V2Se in P4/nmm, no. 129 by vdW-DF2 => electronic density of states near the Fermi level (within about 0.4 eV) 0.779 states/eV per atom
HfPtAl in P31m, no. 157, neutral Pt vacancy (next to 6 Al and 3 Hf), 27-atom simulation cell by r2SCAN meta-GGA => electronic density of states near the Fermi level (within about 0.4 eV) 0.433 states/eV per atom
Sc4Au3Sn in R-3m, Zn substituting for Sn, 1 in 4 by HSE06 hybrid DFT => electronic density of states near the Fermi level (within about 0.4 eV) 0.491 states/eV per atom
Pd2Ni5 in R-3m, no. 166, Co-on-Ni substitution (site 1 of 3), with 20% cobalt by DFT-LDA => electronic density of states near the Fermi level (within about 0.4 eV) 1.457 states/eV per atom, spin polarization around the Fermi energy -56.25 %, total spin moment per cell 4.699 μ_B, largest on-site spin moment 1.743 μ_B
YAuSi in Pnma, neutral O interstitial, 24-atom cell by HSE06 hybrid DFT => electronic density of states near the Fermi level (within about 0.4 eV) 0.236 states/eV per atom
Hf2MnCo3 in R-3m, no. 166 by DFT (PBEsol) => electronic density of states near the Fermi level (within about 0.4 eV) 1.121 states/eV per atom, spin polarization around the Fermi energy 1.83 %, largest on-site spin moment 1.855 μ_B
TiRu6Al5 in I4/mmm, neutral Al vacancy (site 2 of 3), 24-atom cell by DFT (PBEsol) (remark: doubtful) => electronic density of states near the Fermi level (within about 0.4 eV) 0.849 states/eV per atom
Ta4IrCo in P4/mcc, no. 124 by r2SCAN-L => electronic density of states near the Fermi level (within about 0.4 eV) 0.871 states/eV per atom
MoWCo4Ni2 in Cmmm, no. 65 by DFT (PBEsol) => electronic density of states near the Fermi level (within about 0.4 eV) 1.182 states/eV per atom, G_VRH 132.6 GPa, Young's modulus E in the Hill approximation 344.8 GPa, Γ-point frequency of the computational cell's topmost phonon branch 273.5 cm-1, WCo2Ni–MoCo2Ni mixing energy (I4/mmm endmembers as reference) -0.022 meV per atom, Poisson's ratio (Voigt–Reuss–Hill average) 0.301
A15 Nb3Pt, Cr-on-Pt substitution, 1 in every 8 substituted by HSE06 hybrid DFT => electronic density of states near the Fermi level (within about 0.4 eV) 0.728 states/eV per atom
Mg2TiSn in P4/mmm, no. 123 by DFT (PBEsol) => electronic density of states near the Fermi level (within about 0.4 eV) 0.658 states/eV per atom
Sr2N2I in C2/c, no. 15, P-on-N substitution, 1 in every 12 substituted by DFT (PBEsol) => electronic density of states near the Fermi level (within about 0.4 eV) 0.396 states/eV per atom
Ta5V2C7 in R-3m, no. 166 by rev-vdW-DF2 => electronic density of states near the Fermi level (within about 0.4 eV) 0.390 states/eV per atom
C15 NbCr2, Cd-on-Cr substitution, 1 in every 16 substituted by r2SCAN+rVV10 => electronic density of states near the Fermi level (within about 0.4 eV) 0.901 states/eV per atom
Ag2Cu5Al5 in P3m1, no. 156, Ni-on-Ag substitution (next to 9 Ag and 3 Cu), 1 in every 8 substituted by rev-vdW-DF2 => electronic density of states near the Fermi level (within about 0.4 eV) 0.342 states/eV per atom
PtNi2Cu3Al6 in Fmm2, no. 42, Fe-on-Al substitution (next to 6 Al, 2 Cu, 4 Ni and 2 Pt), 1 in every 12 substituted by r2SCAN meta-GGA => electronic density of states near the Fermi level (within about 0.4 eV) 0.306 states/eV per atom, spin polarization around the Fermi energy -17.82 %, total spin moment per cell 3.598 μ_B, largest on-site spin moment 3.130 μ_B
WMo2Al in Fm-3m by r2SCAN meta-GGA => electronic density of states near the Fermi level (within about 0.4 eV) 0.816 states/eV per atom
CaMg2Pd9 in P4/mmm, no. 123, Zn-on-Mg substitution, 1 in every 4 substituted by M11-L => electronic density of states near the Fermi level (within about 0.4 eV) 0.614 states/eV per atom
Ca2MnNi4As3 in P-4m2, neutral Ni vacancy (site 2 of 3), 30-atom cell by DFT (PBEsol) (remark: not the ground state) => electronic density of states near the Fermi level (within about 0.4 eV) 0.645 states/eV per atom, spin polarization around the Fermi energy 3.55 %, total spin moment per cell 10.87 μ_B, largest on-site spin moment 3.360 μ_B
Mg2Au2Ag in P4/mbm, Li substituting for Ag, 1 in 8 by DFT-LDA => electronic density of states near the Fermi level (within about 0.4 eV) 0.301 states/eV per atom
Ti11NbNi12Ag6 in Amm2, no. 38 by OFR2 => electronic density of states near the Fermi level (within about 0.4 eV) 0.803 states/eV per atom
Mg2Fe3Sn in R-3m by r2SCAN meta-GGA => electronic density of states near the Fermi level (within about 0.4 eV) 0.700 states/eV per atom, spin polarization around the Fermi energy -51.87 %, largest on-site spin moment 2.588 μ_B
Pt3Ag3Te8 in R-3m, no. 166, neutral Pt self-interstitial, 28-atom simulation cell by HSEsol => electronic density of states near the Fermi level (within about 0.4 eV) 0.367 states/eV per atom
CrCo2Zn2 in I4/mmm by DFT (PBEsol) => electronic density of states near the Fermi level (within about 0.4 eV) 0.739 states/eV per atom